First-principles data

Task: estimate the PBEsol on HSE06 geometries result for the vacancy–W complex (V_In–W_In) in InGaZnO4 (indium gallium zinc oxide) in P2/m, no. 10 (Ga and Zn ordered in rows, charge +1, spin 1/2, on the In site with 6 O at a mean 2.19 Å and the In site with 6 O at a mean 2.19 Å, about C1 symmetry, nucleus: In with 6 O at 2.09 to 2.28 Å, 2.23 Å from the atom with the most spin) (remark: the isotropic part lacks core polarization).
Answer: isotropic ¹¹⁵In hyperfine coupling a -86.4 MHz and axial ¹¹⁵In hyperfine coupling b (A∥ = a + 2b) -1.65 MHz

Task: estimate the DD-PBE0 on HSE06 geometries result for the vacancy–C complex (V_O–C_O) in bixbyite In2O3 (charge +1, spin 1/2, about C1 symmetry, nucleus: In with 4 O at 2.06 to 2.30 Å and 1 C at 2.12 Å, 2.12 Å from the atom with the most spin) (remark: this charge is never the stable one; the isotropic part lacks core polarization).
Answer: isotropic ¹¹⁵In hyperfine coupling a -280 MHz and axial ¹¹⁵In hyperfine coupling b (A∥ = a + 2b) 4.34 MHz